Calculated properties

TaVPd2Al2 (space group P-4m2, tetragonal)
functional: r2SCAN
remark: without LO-TO splitting
maximum zone-center phonon frequency (no LO-TO splitting): 325 cm⁻¹

K3H2F (space group I4/mmm, tetragonal)
functional: evGW0@r2SCAN
computed energy band gap: 7.4 eV

L12 Ni3Ge (space group Pm-3m), -0.8% uniaxial strain along [111]
functional: LDA
remark: without LO-TO splitting
maximum zone-center phonon frequency (no LO-TO splitting): 309 cm⁻¹

Ga2GeS (space group R-3m, rhombohedral), in the unit cell of Sc2GeS
functional: HSE06
remark: without LO-TO splitting
maximum zone-center phonon frequency (no LO-TO splitting): 170 cm⁻¹